Calculations on an As vacancy near the interface of pseudomorphic In0.5Ga0.5P on GaAs(001) (4.9 Å into the GaAs from interface 1, at a site bonded to 4 Ga) with r²SCAN (remark: one site in one model; the same calculation in HSE06 missed its lab check) yield an Et − Ev (+1/-1), GaAs of 0.46 eV.
Calculations on the O_As substitutional at a three-Ga-backed As dangling-bond site near the HfO2/GaAs(110) interface (1.1 Å inside GaAs from its lower (110) interface with HfO2 (interface 2)) with HISS (remark: one site in one model; a metastable level in HSE06; includes a wider rearrangement of the stack; the carrier is trapped on other atoms nearby; the same calculation in HSE06 missed its lab check) yield an Et − Ev (0/-1), GaAs of 1.20 eV.
Calculations on a V_O–2H complex near the Al2O3/Ga-terminated GaAs(001) interface (0.1 Å into the amorphous Al2O3 from interface 1, the upper cation-terminated (001) face of GaAs against Al2O3) with HISS (remark: one site in one model; a metastable level in HSE06; includes a wider rearrangement of the stack; the same calculation in HSE06 missed its lab check) yield an Et − Ev (+1/0), GaAs of 0.23 eV and an Et − Ev (-1/-2), GaAs of 0.80 eV.